DFT results

Formula & Space group & Case & Method & Remark & Result \\
\hline
SrZn$_{11}$ & I4$_1$/amd, tetragonal & Ag atom occupying a Zn lattice site ($\mathrm{Ag_{Zn}}$) (site 3 of 3), 1 in 22 & GGA-PBEsol & - & density of states within about 0.4 eV of the Fermi level 0.205 states/eV per atom \\
V$_5$RuSi$_2$ & P-4m2, tetragonal & - & LDA & - & density of states within about 0.4 eV of the Fermi level 0.619 states/eV per atom \\
Fe2Co5Si & Pbam & - & r2SCAN+rVV10 & - & density of states within about 0.4 eV of the Fermi level 0.583 states/eV per atom; spin polarisation near the Fermi level -39.91 %; largest spin moment on one atom 2.985 μB \\
CrFe17Ga6 & C2 & - & r2SCAN-L & doubtful & density of states within about 0.4 eV of the Fermi level 0.675 states/eV per atom; spin polarisation near the Fermi level -16.85 %; largest spin moment on one atom 2.309 μB \\
Pd4NiCuSn2 & Pmmm & Pt substituting for Pd (site 1 of 3), 25% Pt & r²SCAN & - & density of states within about 0.4 eV of the Fermi level 0.376 states/eV per atom \\
Zr4Co7Ge6 & Im-3m & In substituting for Zr, 1 in 8 & r2SCAN+SOC & - & density of states within about 0.4 eV of the Fermi level 0.512 states/eV per atom \\
HfTiGaC & P-3m1, trigonal & Si atom occupying a C lattice site ($\mathrm{Si_{C}}$) (next to 6 Ti), 1 in 8 & r²SCAN & - & density of states within about 0.4 eV of the Fermi level 0.360 states/eV per atom \\
V2MoAl & P42/mmc & - & r²SCAN & - & density of states within about 0.4 eV of the Fermi level 1.137 states/eV per atom \\
La$_2$Ru$_3$CoGa$_4$ & P-4m2, tetragonal & neutral Ru vacancy ($\mathrm{V_{Ru}}$) (site 1 of 3), 30-atom cell & HSEsol & - & density of states within about 0.4 eV of the Fermi level 0.457 states/eV per atom \\
TaPd$_9$Zn$_2$ & P4/mmm, tetragonal & - & r²SCAN & - & density of states within about 0.4 eV of the Fermi level 0.677 states/eV per atom \\
MoSi3C4 & Pmm2 & neutral Si vacancy (site 2 of 2), 32-atom cell & r2SCAN+SOC & - & density of states within about 0.4 eV of the Fermi level 0.358 states/eV per atom \\
C15 ZrMo$_2$ & Fd-3m, cubic & vanadium atom occupying a Zr lattice site, 1 in 8 & GGA-PBEsol & - & density of states within about 0.4 eV of the Fermi level 0.684 states/eV per atom \\